[HSE06] Mn2Rh3Sb [P-3m1]: magnetization M = 1.68 Bohr magnetons per atom